First-principles data

Formula	Symmetry	System	Functional	Remark	Result
MoPt3	Pmmm, No. 47	-	PET-OMat-S (machine-learned potential)	without LO-TO splitting	top zone-centre optical mode 191 cm-1
AlAsGaSb	R3m, No. 160	-	HSE	doubtful: it includes the strain energy of another functional's geometry	formation enthalpy -0.37 eV per atom
ScYZn6	P4/mmm, No. 123	-	GGA-PBEsol	without LO-TO splitting	top zone-centre optical mode 262 cm-1
AsIn5N2P2	R3m, No. 160	(0001) biaxial strain, ε = +0.8%	HSE	-	density of states N(E) averaged over approximately EF ± 0.2 eV 0.057 states/eV per atom; E_strained − E_unstrained 1.264 meV/atom; mean in-plane stress σ∥ (positive = tensile) 1.158 GPa